PBEsol+DMFT run on RuPtGa2 (P4/mmm, tetragonal) finished: largest lasting magnetic moment of any d shell in the paramagnetic regime = 0.095 μB, largest instantaneous d-shell magnetic moment = 1.440 μB, effective mass enhancement = 1.109